First-principles data

Be-doped polar orthorhombic Hf0.5Zr0.5O2 (Pca2₁) with Be on 3.12% of cation sites and charge-compensating vacancies on 1.56% of O sites, coherently strained (001) film, 0% biaxial, disorder represented by one Zr16Hf15BeO63 quasirandom cell, single ferroelectric domain, 1-axis long, 3-axis parallel to the fluorite-referenced polarization
functional: DFT (LDA)
remark: not checked against measurements
piezoelectric coefficient e33: -1.52 C m⁻²
piezoelectric coefficient e31: -1.02 C m⁻²
piezoelectric coefficient e32: -1.49 C m⁻²
piezoelectric coefficient e15: -0.13 C m⁻²
piezoelectric coefficient e24: 0.74 C m⁻²

amorphous In-Ga-Zn oxide (In:Ga:Zn = 3:1:2), O atom (bonded to 2 In and 1 Ga at 1.87 to 2.36 Å), defect-free, quenched sample 3
functional: HSE06 on r2SCAN geometries
remark: such values missed their lab check; a learned potential made the glass; the sign means little, as η is near 1
¹⁷O quadrupole coupling constant (C_Q): 2.08 MHz

the gas-phase dissociation AlMe(NH3) → Al(NH3) + CH3
functional: ωB97M-V//ωB97X-D3(BJ)
remark: not checked against measurements; a structure keeps a stray imaginary mode
bond dissociation energy at 0 K: 3.06 eV

atomic N adsorbed on bare CoSi2(111), ending in a Si-Co-Si trilayer, θ = 0.91 nm⁻²
functional: vdW-DF2
remark: a bond of the surface opens
minimum N-Si distance between adsorbate N and surface Si: 1.80 Å

benzene adsorbed on bare Rh(111), coverage 1.01 per nm², intact
functional: r2SCAN+rVV10
deformation energy of the substrate: 0.39 eV
adsorbate distortion energy: 0.96 eV
interaction energy (E_int) of the distorted fragments, adsorbate and surface: -4.15 eV
non-local dispersion part of the adsorption energy: -0.71 eV

gas-phase dissociative ionization e⁻ + HfBr(NMe2) → HfBr + NMe2⁺ + 2 e⁻
functional: ωB97M-V//ωB97X-D3(BJ)
remark: not checked against measurements; the spin-orbit correction may lower a closed shell slightly too much; a ground state's spin is unsure; the ion is taken intact, though it has a lower isomer
0 K thermochemical threshold energy: 12.88 eV

individual Al atom on a free-standing 1H-MoS2 membrane with a hole of one Mo atom and the six S atoms bonded to it
functional: r2SCAN+rVV10
remark: this method missed its lab check; the empty opening is metastable
binding energy at the most stable site, relative to the free atom (positive = bound): 6.89 eV
energy at the most stable site relative to bulk Al: -3.15 eV
energy at the most stable site relative to an adatom on the pristine sheet: -5.31 eV

fragmentation of SiHOCH(CH2N(CH3)2)(CH3) adsorbed on Ni(111) into the surface species SiH and 1-(dimethylamino)propan-2-olate, dmap: 1-dimethylamino-2-propoxide
functional: r2SCAN+rVV10//rev-vdW-DF2
remark: not checked against measurements
ΔE of reaction with adsorbates at infinite separation: 0.01 eV

gas-phase dissociative ionization e⁻ + Si(nPr)Cl → Si(nPr) + Cl⁺ + 2 e⁻
functional: ωB97M-V//ωB97X-D3(BJ)
remark: not checked against measurements
0 K thermochemical threshold energy: 17.62 eV

SiF4 precursor or reactant on an unpassivated α-Al2O3(0001) surface, intact molecule, surface coverage 0.73 nm^-2
functional: r2SCAN+rVV10
remark: not checked against measurements; partly dissociated, with a bond stretched by over 18%; a bond of the surface opens
binding energy to the surface (negative if bound): -2.30 eV

wurtzite AlN with Zn on 8.33% of the cation sites and Si on 8.33% of the cation sites, (0001) film at +2% biaxial strain, one quasi-random Al40Zn4Si4N48 cell
functional: DFT-PBEsol
remark: the same calculation in r2SCAN+rVV10 missed its lab check
high-frequency dielectric constant perpendicular to the c axis: 4.77
electronic contribution-only relative permittivity ε∞,33, 3 ∥ c: 4.98

rhombohedral YOF, Mo interstitial (Mo_i)
functional: r2SCAN with HSE06 band edges
remark: a lower state may be missing; such peaks were too low in GaN
PL band maximum ħω_max for radiative capture of a VBM hole in charge state +1: 2.78 eV

bare p(2×2)-reconstructed Si0.5Ge0.5(100) surface with buckled dimers, recoil ejection of Si from the surface, kick 50° from the outward normal at a random open azimuth to the Si atom, which has 3 Si-Ge bonds to the surface and lies 0.88 Å below the highest atom, 1.22 nm² cell at 0 K, one trajectory after a recoil of 7.029 eV
functional: r2SCAN molecular dynamics
force on silicon directed back towards the surface at 115.31 fs: 0.30 eV/Å
force on silicon directed back towards the surface at 148.07 fs: 0.22 eV/Å

baddeleyite (ZrO2), O vacancy next to substitutional F on the O site (VO–FO), charge 0, spin 1/2, on the O site with 4 Zr at a mean 2.21 Å and the O site with 3 Zr at a mean 2.09 Å, about C1 symmetry, nucleus: Zr with 7 O at 2.04 to 2.29 Å, 5.81 Å from the atom with the most spin
functional: DFT-HSE06
remark: hardly checked against measurements for such a metal; much of the isotropic part may be the PAW potential's error; the isotropic part is numerically unsure by about 3 MHz; the orbital term is left out, and may be large; the isotropic part lacks core polarization
zirconium-91 principal hyperfine coupling (smallest in magnitude): -7.84 MHz
A(⁹¹Zr) principal value (middle in magnitude): -8.90 MHz
largest-magnitude principal value of the ⁹¹Zr hyperfine tensor: -9.54 MHz

the gas-phase dissociative electron attachment e⁻ + AlEtCl → AlEt + Cl⁻
functional: r2SCAN-D4//ωB97X-D3(BJ)
remark: not checked against measurements
0 K thermochemical threshold energy: 0.43 eV

loss of Br⁺ from gas-phase RuClBr⁺ leaving neutral RuCl
functional: ωB97M-V//ωB97X-D3(BJ)
remark: not checked against measurements; includes a large, rough spin-orbit shift
fragmentation energy at 0 K: 5.29 eV

Ruddlesden-Popper Sr4Ti3O10 with 1 Zr for Ti in 2 formula units, stress-free, space group C2/m, the ideal Ruddlesden-Popper cell's axes a ≤ b, single domain at 0 K and fixed strain
functional: DFT-PBEsol
remark: the same calculation in r2SCAN+rVV10 missed its lab check
isotropic average of the static dielectric tensor: 192
static dielectric constant ε0 in the a direction: 262
static dielectric constant along b: 264
static relative permittivity along the c axis: 50.4

gas-phase reaction Ru(cyclo[CHCHCHCHN])(EtCp) + SiH(NH2)3 → RuH(EtCp) + Si(NH2)3(cyclo[NCHCHCHCH]), second reactant: a molecular model of a hydride on nitride; surface modeled: silicon nitride
functional: PBE0-D3(BJ)//ωB97X-D3(BJ)
remark: not checked against measurements
ΔrH(298 K): 188.8 kJ mol⁻¹

SiF4 on a (2×1)-O overlayer at threefold hollows on Mo(110), θ_O = 1/2 ML, coverage 0.89 per nm², reacted: split into SiF3 (on O) and F (on Mo), 1 Si-F bond opened
functional: rev-vdW-DF2
remark: not checked against measurements; other products may be lower
adsorption energy with surface reaction, referenced to the gas-phase molecule (exothermic negative): -0.54 eV

Ir(111), with a quarter layer of O in fcc hollows (2×2), F atom (bonded to W, and to Ir of the surface; one of 2 alike) of intact adsorbed WF6, coverage 0.98 per nm²
functional: r2SCAN ΔSCF on r2SCAN+rVV10 geometries
remark: its lab check passed, but had no case like this; partly dissociated, with a bond stretched by over 18%; a bond of the surface opens
Fermi-referenced F 1s XPS binding energy calibrated to a single measured peak: 683.11 eV

SiO2 (P3121), α-quartz structure, in biaxial tension in (0001), equal strains in the plane, free along its normal
functional: DFT-r2SCAN
remark: past the first instability in r2SCAN
stiffness of the softest long-wavelength acoustic mode at 34% biaxial strain: 31.0 GPa
stiffness of the softest long-wavelength acoustic mode at 36% biaxial strain: 23.6 GPa
stiffness of the softest long-wavelength acoustic mode at 38% biaxial strain: 15.6 GPa

gas-phase reaction Hf(OMe)3(OiPr) → HfH(OMe)3 + Me2CO
functional: transition-state theory on r2SCAN-D4//PBE0-D3(BJ)
remark: not checked against measurements; the saddle lies below the separated products
lg(k∞/s⁻¹) at T = 200 °C: -6.8
lg(k∞/s⁻¹) at T = 300 °C: -3.3
lg(k∞/s⁻¹) at T = 400 °C: -0.8

(30-32) twinning boundary in the WC-type phase of TaN
functional: DFT-r2SCAN
remark: a lower structure may exist
shortest N–N interatomic distance: 2.70 Å
closest N-Ta approach: 1.99 Å
shortest Ta–Ta interatomic distance: 2.84 Å

gas-phase reaction BH2(NMe2) → BH + HNMe2
functional: CCSD(T)//PBE0-D3(BJ)
remark: not checked against measurements
ΔH_rxn at 298 K: 494.0 kJ mol⁻¹